First-principles data

the reaction MoF6* + SiH3* → MoF5* + SiH3F* on Mo(110) by r²SCAN+rVV10//rev-vdW-DF2 (remark: the same calculation in rev-vdW-DF2 missed its lab check; an adsorbed state has a lower form, perhaps behind a barrier; only an estimate, as no saddle converged) => activation energy E_a (reference: reactants adsorbed separately) 1.21 eV
reaction CH2C(O)CHC(CH2)O* + O* → CH2C(O)CHC(CH)O* + OH* on the Ru(0001) surface by r²SCAN+rVV10//rev-vdW-DF2 (remark: the same calculation in rev-vdW-DF2 missed its lab check) => activation energy E_a (reference: reactants adsorbed separately) 2.17 eV
the reaction CHCHCCHC* + O* → CCHCCHC* + OH* on Rh(111) by RPBE//rev-vdW-DF2 => activation energy E_a (reference: reactants adsorbed separately) 1.75 eV